Simulation summary

According to HSE06 hybrid DFT, a film, in (001) orientation, of Nb$_3$WMo$_2$ (about 14 Å thick ({110} on the underlying cubic axes), with Co for the outermost Mo) has a theoretical bandgap energy of 0.00 eV.

At the DFT (PBEsol) level, Hf$_3$Se$_4$ (space group C2/m, No. 12) shows a compression modulus of 89 GPa.

According to r2SCAN meta-GGA, a (11$\bar{2}$0)-oriented surface of CoNiCu$_2$ (space group R$\bar{3}$m, No. 166) (3.7 Å film) has an electron work function of 4.46 eV.

According to BLYP, a (11$\bar{2}$0)-oriented surface of Ir$_3$Ni (space group P$\bar{6}$m2, No. 187) (4.0 Å film) (remark: doubtful: it includes the strain energy of another functional's geometry) has a surface energy σ of 2.44 J/m^2.